First-principles data

| Compound | System | Theory | Remark | Thermodynamic threshold (T = 0 K) [eV] |
|---|---|---|---|---|
| gas-phase dissociative electron attachment e⁻ + CH2tBu → CH3C(CH)(CH3)2⁻ + H | parent molecule: neopentyl radical | r²SCAN-D4//ωB97X-D3(BJ) | not checked against measurements | 3.93 |
| gas-phase ion-pair formation e⁻ + Zr(SiMe3)Cl3 → ZrCl3⁻ + SiMe3⁺ + e⁻ | - | r²SCAN-D4//ωB97X-D3(BJ) | not checked against measurements; a ground state's spin is unsure | 7.27 |
| ion-pair production in the gas phase (e + NbCl5(PH3) → NbCl4(PH3)⁺ + Cl⁻ + e) | - | ωB97M-V//ωB97X-D3(BJ) | not checked against measurements | 6.78 |
| gas-phase dissociative ionization e⁻ + SiEtCl2 → SiEtCl + Cl⁺ + 2 e⁻ | - | CCSD(T)//ωB97X-D3(BJ) | not checked against measurements | 16.22 |
| gas-phase dissociative ionization e⁻ + In(NHMe) → In + NHMe⁺ (rearranged) + 2 e⁻ | - | CCSD(T)//ωB97X-D3(BJ) | not checked against measurements | 8.69 |
| gas-phase dissociative ionization e⁻ + GeMeI → GeI⁺ + CH3 + 2 e⁻ | - | ωB97M-V//ωB97X-D3(BJ) | not checked against measurements | 9.83 |
| gas-phase dissociative electron attachment e⁻ + B(allyl)Me2 → BMe2 + allyl⁻ | - | PBE0-D3(BJ)//ωB97X-D3(BJ) | not checked against measurements | 3.15 |
| gas-phase dissociative electron attachment e⁻ + Zn(CH2tBu)Cl → ZnCl + CH2tBu⁻ | - | B2GP-PLYP-D3(BJ)//ωB97X-D3(BJ) | not checked against measurements | 3.04 |
| reaction CuHCl(g) + e⁻ → CuH⁻(g) + Cl(g) | - | B2GP-PLYP-D3(BJ)//ωB97X-D3(BJ) | not checked against measurements | 1.52 |
| reaction ZrBr3(g) + e⁻ → ZrBr2(g) + Br⁻(g) | - | ωB97M-V//ωB97X-D3(BJ) | not checked against measurements | 1.25 |
| gas-phase dissociative electron attachment e⁻ + Si(OMe)(OEt) → Si(OEt)⁻ + OCH3 | - | r²SCAN-D4//ωB97X-D3(BJ) | not checked against measurements | 3.89 |
| reaction WH5(g) + e⁻ → WH4⁻(g) + H(g) | - | r²SCAN-D4//ωB97X-D3(BJ) | not checked against measurements | 1.45 |
| the gas-phase dissociative electron attachment e⁻ + Ru(NMe2)2 → Ru(NMe2)⁻ + NMe2 | - | r²SCAN-D4//ωB97X-D3(BJ) | not checked against measurements | 2.21 |
| gas-phase electron-impact dissociative ionization AlBr3(CO) + e⁻ → CO⁺ + AlBr3 + 2e⁻ | - | CCSD(T)//ωB97X-D3(BJ) | not checked against measurements | 14.44 |
| ion-pair production in the gas phase (e + SnHCl3 → SnHCl2⁺ + Cl⁻ + e) | - | ωB97M-V//ωB97X-D3(BJ) | not checked against measurements | 8.37 |
| gas-phase dissociative electron attachment e⁻ + Mo(NtBu)H → Mo(NtBu) + H⁻ | - | B2GP-PLYP-D3(BJ)//ωB97X-D3(BJ) | not checked against measurements; a ground state's spin is unsure; spin-contaminated | 2.40 |
| gas-phase dissociative electron attachment e⁻ + Ru(CO)4(PMe3) → Ru(CO)4⁻ + PMe3 | - | ωB97M-V//ωB97X-D3(BJ) | not checked against measurements | 0.18 |
| the gas-phase dissociative ionization e⁻ + Zr(NMe2)3 → Zr(NMe2)2⁺ + NMe2 + 2 e⁻ | - | ωB97M-V//ωB97X-D3(BJ) | not checked against measurements | 9.33 |
| the gas-phase ion-pair formation e⁻ + Ru(C4H6)(CO) → Ru(CO)⁻ + 1,3-C4H6⁺ + e⁻ | ligand: butadiene | CCSD(T)//ωB97X-D3(BJ) | not checked against measurements; some of this molecule's thresholds have a large triples correction; spin-contaminated | 10.47 |
| gas-phase ion-pair formation e⁻ + BH2Et → BHEt⁺ + H⁻ + e⁻ | - | ωB97M-V//ωB97X-D3(BJ) | not checked against measurements | 10.43 |
| gas-phase dissociative electron attachment e⁻ + SbH2(tBu) → SbH(tBu)⁻ + H | - | r²SCAN-D4//ωB97X-D3(BJ) | not checked against measurements | 1.58 |
| gas-phase DI channel e⁻ + TiFCl → 2e⁻ + TiCl⁺ + F | - | B2GP-PLYP-D3(BJ)//ωB97X-D3(BJ) | not checked against measurements | 13.38 |
| gas-phase DI channel e⁻ + BHCl → 2e⁻ + BH⁺ + Cl | - | ωB97M-V//ωB97X-D3(BJ) | not checked against measurements | 14.14 |
| gas-phase dissociative electron attachment e⁻ + AlH2(NEtMe) → AlH(NEtMe) + H⁻ | - | r²SCAN-D4//ωB97X-D3(BJ) | not checked against measurements | 2.77 |
| ion-pair production in the gas phase (e + SbBr2(NH2) → SbBr(NH2)⁺ + Br⁻ + e) | - | ωB97M-V//ωB97X-D3(BJ) | not checked against measurements | 6.83 |
| the gas-phase dissociative electron attachment e⁻ + NiCl2(cod) → NiCl(cod) + Cl⁻ | cod: 1,5-cyclooctadiene | PBE0-D3(BJ)//ωB97X-D3(BJ) | not checked against measurements | -0.83 |
| the gas-phase dissociative ionization e⁻ + SiH2(tBu) → SiH2 + tBu⁺ + 2 e⁻ | - | PBE0-D3(BJ)//ωB97X-D3(BJ) | not checked against measurements | 9.17 |
| gas-phase dissociative electron attachment e⁻ + RuMeCl3 → RuMeCl2 + Cl⁻ | - | CCSD(T)//ωB97X-D3(BJ) | not checked against measurements; some of this molecule's thresholds have a large triples correction; a ground state's spin is unsure | -1.04 |
| gas-phase DI channel e⁻ + CFCl2 → 2e⁻ + CCl2⁺ + F | - | r²SCAN-D4//ωB97X-D3(BJ) | not checked against measurements | 13.30 |
| ion-pair production in the gas phase (e + SeHBr → SeH⁺ + Br⁻ + e) | - | PBE0-D3(BJ)//ωB97X-D3(BJ) | not checked against measurements | 8.67 |
| the gas-phase dissociative electron attachment e⁻ + SnMe2(SiH3) → SnMe(SiH3)⁻ + CH3 | - | CCSD(T)//ωB97X-D3(BJ) | not checked against measurements | 0.41 |
| gas-phase dissociative ionization e⁻ + V(O)Me → VO⁺ + CH3 + 2 e⁻ | - | PBE0-D3(BJ)//ωB97X-D3(BJ) | not checked against measurements | 9.64 |